Bi$_{2}$GaAlO$_{6}$ in P2$_{1}$/c was studied in r²SCAN, where its nearest-neighbour bond length d(Al–O) equals 1.92 Å, its nearest-neighbour bond length d(Ga–O) equals 1.99 Å and its nearest-neighbour bond length d(Bi–O) equals 2.34 Å.
Sc$_{2}$ZrCu$_{9}$ in R$\bar{3}$m was studied in r²SCAN, where its minimum Cu–Cu interatomic distance equals 2.44 Å, its nearest-neighbour bond length d(Sc–Cu) equals 2.83 Å and its nearest-neighbour bond length d(Zr–Cu) equals 2.84 Å.
Within r²SCAN, MgZn$_{2}$Ga in P4/mmm is found to have a nearest-neighbour bond length d(Mg–Zn) of 2.84 Å and a nearest-neighbour bond length d(Zn–Ga) of 2.84 Å.
Within r²SCAN, TaNi4P2 in P42/mnm is found to have a nearest-neighbour bond length d(Ni–P) of 2.18 Å and a nearest-neighbour bond length d(Ta–P) of 2.67 Å.
Pd$_{2}$Au$_{2}$Zn$_{3}$ in C2/m was studied in r²SCAN, where its nearest-neighbour bond length d(Au–Zn) equals 2.59 Å and its nearest-neighbour bond length d(Pd–Zn) equals 2.64 Å.
Within r²SCAN, Ca$_{2}$Pd$_{4}$AlSi$_{3}$ in P$\bar{4}$m2 is found to have a nearest-neighbour bond length d(Pd–Si) of 2.42 Å, a nearest-neighbour bond length d(Pd–Al) of 2.50 Å and a nearest-neighbour bond length d(Ca–Pd) of 3.17 Å.
Within r²SCAN, YNiZn$_{4}$ in P$\bar{6}$m2 is found to have a minimum Zn–Zn interatomic distance of 2.51 Å, a nearest-neighbour bond length d(Ni–Zn) of 2.53 Å and a nearest-neighbour bond length d(Y–Ni) of 2.96 Å.
Sn$_{3}$(AsO$_{4}$)F$_{3}$ in R3 was studied in r²SCAN, where its nearest-neighbour bond length d(As–O) equals 1.69 Å and its nearest-neighbour bond length d(Sn–F) equals 2.08 Å.